First-principles data

VNiAs (vanadium nickel arsenide) [#189] was studied in r²SCAN, where its ρ_calc equals 7.71 g cm⁻³, its crystal binding energy relative to isolated atoms equals 4.56 eV/atom and its density of states at the Fermi level equals 0.807 per eV per atom.
Within r²SCAN+U, CdNiF5 [P-1] is found to have a ρ_calc of 4.97 g cm⁻³ and a decomposition energy (negative if stable) of 7 meV atom⁻¹.
Within r²SCAN, K4Na2TeO6 [#14] is found to have a ρ_calc of 3.54 g cm⁻³, a decomposition energy (negative if stable) of -27 meV atom⁻¹ and a crystal binding energy relative to isolated atoms of 3.51 eV/atom.
Within r²SCAN+D3, Br [#63] is found to have a ρ_calc of 4.20 g cm⁻³, a decomposition energy (negative if stable) of 120 meV atom⁻¹ and a density of states at the Fermi level of 0.29 per eV per atom. Experimentally, Br (solid, Cmce) has a density of 4.1 g/cm³ (solidified).
Within r²SCAN+rVV10, AuMo2S4Br [Pmm2] is found to have a ρ_calc of 5.93 g cm⁻³, a decomposition energy (negative if stable) of 28 meV atom⁻¹ and a crystal binding energy relative to isolated atoms of 4.44 eV/atom.
intermetallic ErMo2Al4 [#139] was studied in r²SCAN, where its ρ_calc equals 6.51 g cm⁻³, its decomposition energy (negative if stable) equals 3 meV atom⁻¹ and its density of states at the Fermi level equals 0.44 per eV per atom.
Within r²SCAN+rVV10, GaIrSe2 (gallium iridium selenide) [#26] (spin-unpolarized) is found to have a ρ_calc of 8.89 g cm⁻³, a crystal binding energy relative to isolated atoms of 4.44 eV/atom and a density of states at the Fermi level of 0.303 per eV per atom.
Cs3Mg2F7 (cesium magnesium fluoride) [#139] was studied in r²SCAN, where its ρ_calc equals 4.76 g cm⁻³, its decomposition energy (negative if stable) equals 27 meV atom⁻¹ and its crystal binding energy relative to isolated atoms equals 4.36 eV/atom.
Within r²SCAN, intermetallic Ni8Os6Be15 [#225] (spin-unpolarized) is found to have a ρ_calc of 10.69 g cm⁻³, a crystal binding energy relative to isolated atoms of 5.27 eV/atom and a density of states at the Fermi level of 0.335 per eV per atom.
Within r²SCAN, Mn6PdBi6 [P-62m] is found to have a ρ_calc of 9.21 g cm⁻³, a decomposition energy (negative if stable) of 74 meV atom⁻¹, a crystal binding energy relative to isolated atoms of 2.90 eV/atom and a density of states at the Fermi level of 0.40 per eV per atom.
FeAuF4 (iron gold fluoride) [#53] was studied in r²SCAN+U, where its ρ_calc equals 5.91 g cm⁻³ and its decomposition energy (negative if stable) equals 97 meV atom⁻¹.
wurtzite AlAs [P63mc] was studied in r²SCAN+rVV10, where its ρ_calc equals 3.72 g cm⁻³, its decomposition energy (negative if stable) equals 6 meV atom⁻¹ and its crystal binding energy relative to isolated atoms equals 4.00 eV/atom. When AlAs (F-43m) is measured, the cohesive energy is 178 kcal/mol. When AlAs (cubic, F-43m) is measured, the density is 3.731 g/cm³ (single crystal).
Rh3Ge (rhodium germanide) [#221] was studied in PBE, where its ρ_calc equals 11.15 g cm⁻³, its decomposition energy (negative if stable) equals 137 meV atom⁻¹, its crystal binding energy relative to isolated atoms equals 5.43 eV/atom and its density of states at the Fermi level equals 1.39 per eV per atom.
Within r²SCAN, AgCu3O4 (silver copper oxide) [#148] is found to have a ρ_calc of 7.12 g cm⁻³, a decomposition energy (negative if stable) of 123 meV atom⁻¹ and a crystal binding energy relative to isolated atoms of 3.75 eV/atom.
Within r²SCAN, Ni2SnS2 (nickel tin sulfide) [#60] is found to have a ρ_calc of 6.35 g cm⁻³, a decomposition energy (negative if stable) of 111 meV atom⁻¹, a crystal binding energy relative to isolated atoms of 4.03 eV/atom and a density of states at the Fermi level of 0.46 per eV per atom.
Within r²SCAN, Mn2Co3NiSi2 (manganese cobalt nickel silicide) [#224] is found to have a ρ_calc of 7.49 g cm⁻³, a decomposition energy (negative if stable) of 4 meV atom⁻¹, a crystal binding energy relative to isolated atoms of 4.82 eV/atom and a density of states at the Fermi level of 0.16 per eV per atom.
CoBeB [P4/nmm] was studied in PBE, where its ρ_calc equals 5.71 g cm⁻³, its decomposition energy (negative if stable) equals 33 meV atom⁻¹, its crystal binding energy relative to isolated atoms equals 5.26 eV/atom and its density of states at the Fermi level equals 0.27 per eV per atom.
Tl2C2O5 [#5] was studied in r²SCAN, where its ρ_calc equals 5.41 g cm⁻³, its decomposition energy (negative if stable) equals 58 meV atom⁻¹ and its crystal binding energy relative to isolated atoms equals 4.95 eV/atom.
Au2BrCl [I41md] was studied in r²SCAN+D4, where its ρ_calc equals 7.97 g cm⁻³ and its decomposition energy (negative if stable) equals 9 meV atom⁻¹.
Within r²SCAN+rVV10, CuMg4O5 (copper magnesium oxide) [#12] is found to have a ρ_calc of 4.30 g cm⁻³, a decomposition energy (negative if stable) of 31 meV atom⁻¹ and a crystal binding energy relative to isolated atoms of 5.11 eV/atom.
La3C14 (lanthanum carbide) [#12] was studied in r²SCAN, where its ρ_calc equals 4.72 g cm⁻³, its crystal binding energy relative to isolated atoms equals 7.15 eV/atom and its density of states at the Fermi level equals 0.24 per eV per atom.
Cs2AgGaF6 (cesium silver gallium fluoride) [#166] was studied in r²SCAN+rVV10, where its ρ_calc equals 5.28 g cm⁻³, its decomposition energy (negative if stable) equals 15 meV atom⁻¹ and its crystal binding energy relative to isolated atoms equals 4.04 eV/atom.
Co3Mn7O16 (cobalt manganese oxide) [#6] was studied in r²SCAN+U, where its ρ_calc equals 5.09 g cm⁻³ and its decomposition energy (negative if stable) equals -4 meV atom⁻¹.
Within PBE, intermetallic HfZrNi [#127] is found to have a ρ_calc of 9.97 g cm⁻³, a decomposition energy (negative if stable) of 4 meV atom⁻¹, a crystal binding energy relative to isolated atoms of 6.12 eV/atom and a density of states at the Fermi level of 1.08 per eV per atom.
Sc2Ni3As (scandium nickel arsenide) [#194] was studied in r²SCAN, where its ρ_calc equals 6.76 g cm⁻³, its decomposition energy (negative if stable) equals 84 meV atom⁻¹, its crystal binding energy relative to isolated atoms equals 4.86 eV/atom and its density of states at the Fermi level equals 0.63 per eV per atom.
Within r²SCAN+D4, NO [#63] is found to have a ρ_calc of 1.53 g cm⁻³, a decomposition energy (negative if stable) of 485 meV atom⁻¹ and a density of states at the Fermi level of 0.02 per eV per atom. In experiments on NO (solid, P21/c), the density is 1.58 g/cm³ (corrected to 0 K).
Within PBE, intermetallic MgGa3 [#139] is found to have a ρ_calc of 5.15 g cm⁻³, a crystal binding energy relative to isolated atoms of 2.43 eV/atom and a density of states at the Fermi level of 0.35 per eV per atom.
CaLuMn4Si4 (calcium lutetium manganese silicide) [#123] was studied in r²SCAN, where its ρ_calc equals 5.43 g cm⁻³, its crystal binding energy relative to isolated atoms equals 4.33 eV/atom and its density of states at the Fermi level equals 0.55 per eV per atom.
NaCl [Cmmm] was studied in r²SCAN, where its ρ_calc equals 1.27 g cm⁻³, its decomposition energy (negative if stable) equals 88 meV atom⁻¹ and its crystal binding energy relative to isolated atoms equals 3.20 eV/atom. When NaCl (Fm-3m) is measured, the cohesive energy is 640 kJ/mol (enthalpy of atomization). When NaCl (halite, Fm-3m) is measured, the density is 2.2 g/cm³.
Within r²SCAN, Na3BO3 [P63/m] is found to have a ρ_calc of 2.51 g cm⁻³, a decomposition energy (negative if stable) of 30 meV atom⁻¹ and a crystal binding energy relative to isolated atoms of 4.68 eV/atom.
Within r²SCAN, SrCaF4 [Pmn21] is found to have a ρ_calc of 4.15 g cm⁻³ and a crystal binding energy relative to isolated atoms of 5.43 eV/atom.
intermetallic Sc2CuAl3 [#194] was studied in r²SCAN, where its ρ_calc equals 3.81 g cm⁻³, its decomposition energy (negative if stable) equals 0 meV atom⁻¹, its crystal binding energy relative to isolated atoms equals 4.30 eV/atom and its density of states at the Fermi level equals 0.66 per eV per atom.